First-principles data

With r²SCAN, we obtain for a silicon self-interstitial (Si<sub>i</sub>) in rhodium silicide [P2<sub>1</sub>3, cubic] (remark: this method missed its lab check on diffusion in compounds; its lowest form is Si on Rh's site plus Rh interstitial) a diffusion barrier of 0.72 eV, an E<sub>a</sub> of diffusion including the defect formation energy, stoichiometric compound at 300 °C of 5.63 eV and a migration barrier relative to the lowest metastable state along the path of 0.09 eV.
With r2SCAN-D4//ωB97X-D3(BJ), we obtain for the dissociative (e,2e) reaction of gas-phase CH<sub>2</sub>FCN leading to neutral CH<sub>2</sub>CN and the F⁺ ion (parent molecule: fluoroacetonitrile) a thermochemical threshold at 0 K of 21.46 eV.